(NH4)2Fe(C2O4)Cl3·2H2O (space group P21/m) by r2SCAN+U+rVV10 → gap slope with pressure 18.7 meV/GPa, computed gap slope with log volume -0.13 eV, computed least direct gap slope with log volume -0.06 eV, log moment slope with log volume 0.00, hydrostatic bulk modulus 6.8 GPa
C12H16CoN6O2S2 (space group P-1) by r2SCAN+rVV10 → gap slope with pressure 19.6 meV/GPa, computed gap slope with log volume -0.26 eV, computed least direct gap slope with log volume -0.12 eV, log moment slope with log volume -0.05, hydrostatic bulk modulus 13.3 GPa
Sc2IrO6 (space group P42/mnm) by r2SCAN → gap slope with pressure -5.5 meV/GPa, computed gap slope with log volume 1.06 eV, computed least direct gap slope with log volume 0.91 eV, log moment slope with log volume 0.23, hydrostatic bulk modulus 194 GPa
K2LiInMo3O12 (space group P21) by r2SCAN → gap slope with pressure -12.0 meV/GPa, computed gap slope with log volume 0.45 eV, computed least direct gap slope with log volume 0.26 eV, hydrostatic bulk modulus 37.7 GPa
AgBiOS (space group P4/nmm) by r2SCAN → gap slope with pressure 17.0 meV/GPa, computed gap slope with log volume -1.44 eV, computed least direct gap slope with log volume -3.71 eV, hydrostatic bulk modulus 84.6 GPa
ZnNiCr4O8 (space group Cm) by r2SCAN+U → gap slope with pressure -0.4 meV/GPa, computed gap slope with log volume 0.07 eV, computed least direct gap slope with log volume 0.05 eV, log moment slope with log volume 0.22, hydrostatic bulk modulus 198 GPa
ZnTiN2 (space group Pna21) by r2SCAN → gap slope with pressure 1.4 meV/GPa, computed gap slope with log volume -0.23 eV, computed least direct gap slope with log volume -0.92 eV, hydrostatic bulk modulus 170 GPa
SrAgSF (space group P4/nmm) by r2SCAN → gap slope with pressure 37.8 meV/GPa, computed gap slope with log volume -2.42 eV, computed least direct gap slope with log volume -2.42 eV, hydrostatic bulk modulus 64.1 GPa
InGaF6 (space group R-3) by r2SCAN → gap slope with pressure 44.8 meV/GPa, computed gap slope with log volume -1.13 eV, computed least direct gap slope with log volume -1.90 eV, hydrostatic bulk modulus 25.2 GPa
Ba4Ti3O10 (space group I4/mmm) by r2SCAN → gap slope with pressure 16.6 meV/GPa, computed gap slope with log volume -2.30 eV, computed least direct gap slope with log volume -1.49 eV, hydrostatic bulk modulus 139 GPa
Ca2SnS3 (space group Immm) by r2SCAN → gap slope with pressure -40.8 meV/GPa, computed gap slope with log volume 2.46 eV, computed least direct gap slope with log volume 2.45 eV, hydrostatic bulk modulus 60.3 GPa
LaAgZnAs2 (space group P3m1) by r2SCAN → gap slope with pressure 31.9 meV/GPa, computed gap slope with log volume -2.36 eV, computed least direct gap slope with log volume -2.36 eV, hydrostatic bulk modulus 74.0 GPa
YAsO3 (space group P21/m) by r2SCAN → gap slope with pressure -1.2 meV/GPa, computed gap slope with log volume 0.14 eV, computed least direct gap slope with log volume 1.05 eV, hydrostatic bulk modulus 111 GPa
C6H5N2NaO6 (space group C2) by r2SCAN+rVV10 → gap slope with pressure -73.8 meV/GPa, computed gap slope with log volume 1.63 eV, computed least direct gap slope with log volume 1.35 eV, hydrostatic bulk modulus 22.0 GPa
Rb2PbBr4 (space group Pbam) by r2SCAN+rVV10 → gap slope with pressure -63.7 meV/GPa, computed gap slope with log volume 1.06 eV, computed least direct gap slope with log volume 0.28 eV, hydrostatic bulk modulus 16.7 GPa
Ba2AgMoO6 (space group C2/m) by r2SCAN → gap slope with pressure -6.8 meV/GPa, computed gap slope with log volume 0.82 eV, computed least direct gap slope with log volume 0.89 eV, log moment slope with log volume -0.09, hydrostatic bulk modulus 119 GPa